Simulation summary

| compound | symmetry | system | functional | theoretical band gap [eV] |
|---|---|---|---|---|
| β-MoSi2 | #180 | - | HSE03 | 0.41 |
| (110)-oriented Ag3PTe4 surface | #31 | 11.3 Å film | HISS | 1.68 |
| (010)-oriented Sn2Si3C4Ge surface | #44 | 5.1 Å film | DFT (PBEsol) | 0.00 |
| Ni2AgSi | #123 | - | PBEsol+DMFT | 0.00 |